Calculated properties

At the r2SCAN level, an O atom (bonded to 3 In and 1 Zn; 3.74 Å from the defect) at interstitial H (charge -1; as a hydroxyl; nearest metals Zn at 2.1 Å, In at 2.5 Å, In at 2.5 Å, In at 2.6 Å and In at 3.2 Å) in a-InZnO (In:Zn = 5:1) (remark: not checked against measurements; a learned potential made the glass; it may ionize in a larger cell; metals trap two of the electrons, and in HSE06 such forms are almost never as stable as charge +1; without the cell's charged background, about 0.2 eV higher per unit of positive charge; with the core hole its sign may differ) shows an initial-state oxygen 1s core-electron binding energy minus its mean value in the film without defects of -0.41 eV and an O 1s binding energy shift without final-state effects, relative to the same atom in the absence of the defect of -0.05 eV.

According to r2SCAN, an O atom (bonded to 3 Ga; 2.81 Å from the defect) at an O vacancy (charge 0; the missing O was bonded to 1 Ga and 2 Zn; nearest metals Ga at 1.5 Å, Zn at 1.7 Å, Zn at 2.8 Å, In at 3.1 Å and Ga at 3.6 Å) in amorphous InGaZnO4 of low density (4.75 g/cm³) (remark: not checked against measurements; a learned potential made the glass; with the core hole its sign may differ) has an initial-state oxygen 1s core-electron binding energy minus its mean value in the film without defects of 0.13 eV and an O 1s binding energy shift without final-state effects, relative to the same atom in the absence of the defect of -0.20 eV.

At the r2SCAN level, an O atom (bonded to 1 In and 3 Zn; 3.73 Å from the defect) at interstitial H (charge -1; as H on metal; nearest metals In at 1.9 Å, In at 2.0 Å, Zn at 3.1 Å, Zn at 3.2 Å and In at 3.3 Å) in amorphous indium gallium zinc oxide with an atomic ratio of In:Ga:Zn = 2:1:2 (remark: not checked against measurements; a learned potential made the glass; the structure isn't a minimum in HSE06; usually not the lowest form at this charge; without the cell's charged background, about 0.2 eV higher per unit of positive charge; with the core hole its sign may differ) shows an initial-state oxygen 1s core-electron binding energy minus its mean value in the film without defects of 0.01 eV and an O 1s binding energy shift without final-state effects, relative to the same atom in the absence of the defect of 0.11 eV.

At the r2SCAN level, an O atom (bonded to 1 In, 1 Ga and 1 Zn; to 1 In, 1 Ga and 3 Zn without the defect; 2.89 Å from the defect) at an O vacancy (charge +2; the missing O was bonded to 2 In and 2 Zn; nearest metals Zn at 1.7 Å, In at 2.6 Å, Ga at 3.0 Å, Zn at 3.1 Å and Zn at 3.2 Å) in amorphous indium gallium zinc oxide with an atomic ratio of In:Ga:Zn = 1:1:2 (remark: not checked against measurements; a learned potential made the glass; includes a lasting rearrangement of the glass; without the cell's charged background, about 0.2 eV higher per unit of positive charge; with the core hole its sign may differ) shows an initial-state oxygen 1s core-electron binding energy minus its mean value in the film without defects of 0.62 eV and an O 1s binding energy shift without final-state effects, relative to the same atom in the absence of the defect of 0.02 eV.

According to r2SCAN, an O atom (bonded to 2 In and 2 Zn; 2.59 Å from the defect) at an O vacancy holding one H (charge +1; as H on metal; the missing O was bonded to 4 In; nearest metals In at 2.1 Å, In at 2.2 Å, In at 2.8 Å, Zn at 3.2 Å and In at 3.2 Å) in amorphous In-Zn oxide (In:Zn = 1:1) (remark: not checked against measurements; a learned potential made the glass; includes a lasting rearrangement of the glass; without the cell's charged background, about 0.2 eV higher per unit of positive charge; with the core hole its sign may differ) has an initial-state oxygen 1s core-electron binding energy minus its mean value in the film without defects of 0.18 eV and an O 1s binding energy shift without final-state effects, relative to the same atom in the absence of the defect of -0.24 eV.

According to r2SCAN, an O atom (bonded to 1 In, 1 Ga and 1 Zn; 2.79 Å from the defect) at an O vacancy holding one H (charge -1; as H on metal; the missing O was bonded to 2 In, 1 Ga and 1 Zn; nearest metals In at 2.1 Å, Zn at 2.1 Å, Ga at 2.1 Å, In at 2.2 Å and Zn at 3.3 Å) in amorphous indium gallium zinc oxide with an atomic ratio of In:Ga:Zn = 2:1:3 (remark: not checked against measurements; a learned potential made the glass; metals trap two of the electrons, and in HSE06 such forms are almost never as stable as charge +1; includes a lasting rearrangement of the glass; without the cell's charged background, about 0.2 eV higher per unit of positive charge; with the core hole its sign may differ) has an initial-state oxygen 1s core-electron binding energy minus its mean value in the film without defects of 0.09 eV and an O 1s binding energy shift without final-state effects, relative to the same atom in the absence of the defect of 0.18 eV.

According to r2SCAN, an O atom (bonded to 1 Ga and 3 Zn; to 1 Ga and 2 Zn without the defect; 2.68 Å from the defect) at an O vacancy (charge +2; the missing O was bonded to 3 Ga; nearest metals Ga at 1.7 Å, Ga at 1.9 Å, Zn at 3.1 Å, Zn at 3.3 Å and Ga at 3.4 Å) in amorphous In-Ga-Zn oxide (In:Ga:Zn = 1:3:2) (remark: not checked against measurements; a learned potential made the glass; includes a lasting rearrangement of the glass; without the cell's charged background, about 0.2 eV higher per unit of positive charge; with the core hole its sign may differ) has an initial-state oxygen 1s core-electron binding energy minus its mean value in the film without defects of 0.42 eV and an O 1s binding energy shift without final-state effects, relative to the same atom in the absence of the defect of 1.06 eV.

At the r2SCAN level, an O atom (bonded to 4 Zn; 3.45 Å from the defect) at an O vacancy (charge 0; the missing O was bonded to 4 Zn; nearest metals Zn at 1.5 Å, Zn at 1.9 Å, Zn at 2.2 Å, Zn at 2.3 Å and Zn at 3.3 Å) in a-InZnO (In:Zn = 1:3) (remark: not checked against measurements; a learned potential made the glass; includes a lasting rearrangement of the glass; with the core hole its sign may differ) shows an initial-state oxygen 1s core-electron binding energy minus its mean value in the film without defects of 0.19 eV and an O 1s binding energy shift without final-state effects, relative to the same atom in the absence of the defect of 0.13 eV.

At the r2SCAN level, an O atom (bonded to 3 In; 3.16 Å from the defect) at interstitial H (charge -1; as a hydroxyl; nearest metals In at 2.5 Å, In at 2.7 Å, Zn at 2.8 Å, Zn at 2.8 Å and In at 2.9 Å) in amorphous In-Ga-Zn oxide (In:Ga:Zn = 2:1:1) (remark: not checked against measurements; a learned potential made the glass; the structure isn't a minimum in HSE06; metals trap two of the electrons, and in HSE06 such forms are almost never as stable as charge +1; includes a lasting rearrangement of the glass; without the cell's charged background, about 0.2 eV higher per unit of positive charge; with the core hole its sign may differ) shows an initial-state oxygen 1s core-electron binding energy minus its mean value in the film without defects of -0.28 eV and an O 1s binding energy shift without final-state effects, relative to the same atom in the absence of the defect of -0.01 eV.

According to r2SCAN, an O atom (bonded to 4 In; 2.73 Å from the defect) at interstitial H (charge -1; as H on metal; nearest metals In at 2.0 Å, In at 2.0 Å, In at 2.5 Å, In at 3.0 Å and Zn at 3.1 Å) in amorphous indium gallium zinc oxide with an atomic ratio of In:Ga:Zn = 10:1:1 (remark: not checked against measurements; a learned potential made the glass; usually not the lowest form at this charge; without the cell's charged background, about 0.2 eV higher per unit of positive charge; with the core hole its sign may differ) has an initial-state oxygen 1s core-electron binding energy minus its mean value in the film without defects of -0.43 eV and an O 1s binding energy shift without final-state effects, relative to the same atom in the absence of the defect of -0.03 eV.

According to r2SCAN, an O atom (bonded to 2 In and 2 Zn; 3.17 Å from the defect) at an O vacancy (charge 0; the missing O was bonded to 1 In, 2 Ga and 1 Zn; nearest metals Ga at 1.6 Å, In at 1.6 Å, Zn at 1.9 Å, Ga at 3.2 Å and Ga at 3.2 Å) in amorphous indium gallium zinc oxide with an atomic ratio of In:Ga:Zn = 1:2:1 (remark: not checked against measurements; a learned potential made the glass; includes a lasting rearrangement of the glass; with the core hole its sign may differ) has an initial-state oxygen 1s core-electron binding energy minus its mean value in the film without defects of -0.14 eV and an O 1s binding energy shift without final-state effects, relative to the same atom in the absence of the defect of -0.17 eV.

At the r2SCAN level, an O atom (bonded to 3 In; 3.26 Å from the defect) at interstitial H (charge -1; as a hydroxyl; nearest metals In at 2.7 Å, In at 2.7 Å, Ga at 2.9 Å, In at 3.0 Å and In at 3.0 Å) in a-InGaO (In:Ga = 1:1) (remark: not checked against measurements; a learned potential made the glass; metals trap two of the electrons, and in HSE06 such forms are almost never as stable as charge +1; without the cell's charged background, about 0.2 eV higher per unit of positive charge; with the core hole its sign may differ) shows an initial-state oxygen 1s core-electron binding energy minus its mean value in the film without defects of -0.34 eV and an O 1s binding energy shift without final-state effects, relative to the same atom in the absence of the defect of -0.20 eV.

According to r2SCAN, an O atom (bonded to 2 Ga and 1 Zn; 1.91 Å from the defect) at interstitial H (charge -1; as a hydroxyl; nearest metals Ga at 2.5 Å, Ga at 2.5 Å, Zn at 2.9 Å, Ga at 3.0 Å and Ga at 3.2 Å) in a-GaZnO (Ga:Zn = 2:1) (remark: not checked against measurements; a learned potential made the glass; metals trap two of the electrons, and in HSE06 such forms are almost never as stable as charge +1; includes a lasting rearrangement of the glass; without the cell's charged background, about 0.2 eV higher per unit of positive charge; with the core hole its sign may differ) has an initial-state oxygen 1s core-electron binding energy minus its mean value in the film without defects of 0.20 eV and an O 1s binding energy shift without final-state effects, relative to the same atom in the absence of the defect of 0.37 eV.

At the r2SCAN level, an O atom (bonded to 3 In; to 3 In and 1 Zn without the defect; 2.79 Å from the defect) at interstitial H (charge -1; as H on metal; nearest metals Zn at 1.6 Å, In at 1.8 Å, In at 3.0 Å, Ga at 3.2 Å and In at 3.2 Å) in amorphous indium gallium zinc oxide with an atomic ratio of In:Ga:Zn = 4:1:1 (remark: not checked against measurements; a learned potential made the glass; usually not the lowest form at this charge; without the cell's charged background, about 0.2 eV higher per unit of positive charge; with the core hole its sign may differ) shows an initial-state oxygen 1s core-electron binding energy minus its mean value in the film without defects of -0.10 eV and an O 1s binding energy shift without final-state effects, relative to the same atom in the absence of the defect of -0.27 eV.

At the r2SCAN level, an O atom (bonded to 1 In, 1 Ga and 2 Zn; to 2 In and 2 Zn without the defect; 3.64 Å from the defect) at an O vacancy holding two H (charge 0; as two H on metals; the missing O was bonded to 2 In and 1 Ga; nearest metals In at 1.8 Å, Ga at 2.1 Å, In at 2.4 Å, Ga at 3.1 Å and Zn at 3.4 Å) in amorphous In-Ga-Zn oxide (In:Ga:Zn = 3:1:2) (remark: not checked against measurements; a learned potential made the glass; includes a lasting rearrangement of the glass; with the core hole its sign may differ) shows an initial-state oxygen 1s core-electron binding energy minus its mean value in the film without defects of 0.18 eV and an O 1s binding energy shift without final-state effects, relative to the same atom in the absence of the defect of 0.11 eV.

According to r2SCAN, an O atom (bonded to 4 In; 3.46 Å from the defect) at interstitial H (charge -1; as a hydroxyl; nearest metals Ga at 2.7 Å, In at 2.7 Å, In at 2.8 Å, In at 2.9 Å and In at 3.1 Å) in amorphous indium gallium zinc oxide with an atomic ratio of In:Ga:Zn = 2:2:1 (remark: not checked against measurements; a learned potential made the glass; metals trap two of the electrons, and in HSE06 such forms are almost never as stable as charge +1; without the cell's charged background, about 0.2 eV higher per unit of positive charge; with the core hole its sign may differ) has an initial-state oxygen 1s core-electron binding energy minus its mean value in the film without defects of -0.28 eV and an O 1s binding energy shift without final-state effects, relative to the same atom in the absence of the defect of -0.26 eV.

According to r2SCAN, an O atom (bonded to 3 In; 3.70 Å from the defect) at an O vacancy (charge +2; the missing O was bonded to 3 In; nearest metals In at 2.1 Å, In at 2.6 Å, In at 3.4 Å, In at 3.5 Å and In at 3.5 Å) in amorphous In-Zn oxide (In:Zn = 2:1) (remark: not checked against measurements; a learned potential made the glass; without the cell's charged background, about 0.2 eV higher per unit of positive charge; with the core hole its sign may differ) has an initial-state oxygen 1s core-electron binding energy minus its mean value in the film without defects of -0.37 eV and an O 1s binding energy shift without final-state effects, relative to the same atom in the absence of the defect of 0.03 eV.

At the r2SCAN level, an O atom (bonded to 3 In and 2 Zn; 3.04 Å from the defect) at interstitial H (charge +1; as a hydroxyl; nearest metals In at 2.5 Å, In at 2.6 Å, In at 2.7 Å, In at 2.7 Å and In at 3.0 Å) in amorphous In-Ga-Zn oxide (In:Ga:Zn = 5:1:3) (remark: not checked against measurements; a learned potential made the glass; without the cell's charged background, about 0.2 eV higher per unit of positive charge; with the core hole its sign may differ) shows an initial-state oxygen 1s core-electron binding energy minus its mean value in the film without defects of 0.67 eV and an O 1s binding energy shift without final-state effects, relative to the same atom in the absence of the defect of 0.34 eV.

According to r2SCAN, an O atom (bonded to 1 In and 2 Zn; to 1 In and 3 Zn without the defect; 3.92 Å from the defect) at an O vacancy (charge +2; the missing O was bonded to 2 In, 1 Ga and 1 Zn; nearest metals In at 1.9 Å, Zn at 2.0 Å, Ga at 2.4 Å, In at 2.6 Å and Zn at 3.2 Å) in amorphous indium gallium zinc oxide with an atomic ratio of In:Ga:Zn = 1:1:4 (remark: not checked against measurements; a learned potential made the glass; without the cell's charged background, about 0.2 eV higher per unit of positive charge; with the core hole its sign may differ) has an initial-state oxygen 1s core-electron binding energy minus its mean value in the film without defects of -0.44 eV and an O 1s binding energy shift without final-state effects, relative to the same atom in the absence of the defect of -0.23 eV.

According to r2SCAN, an O atom (bonded to 1 Ga and 3 Zn; to 1 Ga and 2 Zn without the defect; 2.95 Å from the defect) at an O vacancy (charge +2; the missing O was bonded to 2 Ga and 2 Zn; nearest metals Ga at 2.1 Å, Zn at 2.4 Å, Zn at 2.8 Å, Ga at 3.0 Å and Zn at 3.4 Å) in a-GaZnO (Ga:Zn = 1:2) (remark: not checked against measurements; a learned potential made the glass; includes a lasting rearrangement of the glass; without the cell's charged background, about 0.2 eV higher per unit of positive charge; with the core hole its sign may differ) has an initial-state oxygen 1s core-electron binding energy minus its mean value in the film without defects of 0.14 eV and an O 1s binding energy shift without final-state effects, relative to the same atom in the absence of the defect of 0.82 eV.

At the r2SCAN level, an O atom (bonded to 3 Ga; 3.30 Å from the defect) at an O vacancy holding two H (charge 0; as two H on metals; the missing O was bonded to 3 Ga; nearest metals Ga at 1.6 Å, Ga at 1.8 Å, Ga at 2.7 Å, Ga at 2.8 Å and Ga at 3.4 Å) in amorphous Ga₂O₃ (remark: not checked against measurements; a learned potential made the glass; with the core hole its sign may differ) shows an initial-state oxygen 1s core-electron binding energy minus its mean value in the film without defects of -0.29 eV and an O 1s binding energy shift without final-state effects, relative to the same atom in the absence of the defect of -0.44 eV.